Calculated properties

Formula; System; Method; Remark; Result
Si27C18O45H54 supercell representing low-k OSG (SiCOH) with 2 terminal methyls per 3 Si; reaction Si-CH3 + H2 → Si-H + CH4 of one molecule with one Si-CH3 bond, pristine host without the molecule, one typical scissile bond (1.84 Å), target Si bearing 3 O and 1 C, leaving-group C attached to 3 H and 1 Si at 110°, 110° and 111° to the scissile bond; r2SCAN+rVV10; the glass is a bond-switching model; "Bader charge on Si at the site of attack 3.15 e; net Bader charge on the departing C -0.76 e"
hydrogenated amorphous SiCN with 39 atomic percent hydrogen (simulated as Si36N22C28H54); reaction Si-C + HCl → Si-Cl + H-C of one molecule with one Si-C bond, at one 1.85 Å bond picked as typical, with the attacked Si bonded to 1 H, 1 N and 2 C, and the leaving C to 1 H and 3 Si at angles of 106°, 110° and 116° to the bond, with the molecule beside it, before it reacts; r2SCAN+rVV10; the glass is a bond-switching model; "Bader charge on Si at the site of attack 2.83 e; net Bader charge on the departing C -2.14 e; Bader charge on the Cl atom of the molecule -0.36 e; AIM charge on the hydrogen atom being transferred 0.31 e"